Computed values

At the rev-vdW-DF2 level, a neutral vacant Ir site (Va_Ir) in Sn3RhIr2Mg3 (P-62m) (27-atom cell) shows a mean density of states in a window of roughly ±0.4 eV centred on E_F of 0.438 states/eV per atom.
According to SOGGA11, a neutral vacant Ga site (Va_Ga) in GaRu (P4/mmm) (under -1.5% of biaxial strain in the (001) plane, 32-atom cell) has a mean density of states in a window of roughly ±0.4 eV centred on E_F of 0.936 states/eV per atom.
At the OFR2 level, Pd incorporated on the Au sublattice (Pd_Au) in AuFeSb4 (P21/c) (1 in 4) shows a mean density of states in a window of roughly ±0.4 eV centred on E_F of 0.553 states/eV per atom.
According to HSE12, Ti incorporated on the Ta sublattice (Ti_Ta) in Ni5Ta (Cmmm) (1 in 6) has a mean density of states in a window of roughly ±0.4 eV centred on E_F of 0.383 states/eV per atom.
According to r2SCAN, Sn incorporated on the Te sublattice (Sn_Te) in CdI2-type titanium(IV) telluride (1 in 18) has a mean density of states in a window of roughly ±0.4 eV centred on E_F of 0.522 states/eV per atom.
At the HSE06 level, Li incorporated on the Rh sublattice (Li_Rh) in B2 rhodium aluminide (Pm-3m) (1 in 32) shows a mean density of states in a window of roughly ±0.4 eV centred on E_F of 0.177 states/eV per atom.
According to r²SCAN+SOC, neutral interstitial He (He_i) in Pt3IrSb8 (R-3) (24-atom cell) has a mean density of states in a window of roughly ±0.4 eV centred on E_F of 0.347 states/eV per atom.
At the HISS level, a neutral vacant Zn site (Va_Zn) (5-fold site) in Zn4ScLa3 (P4/mmm) (32-atom cell) shows a mean density of states in a window of roughly ±0.4 eV centred on E_F of 0.748 states/eV per atom.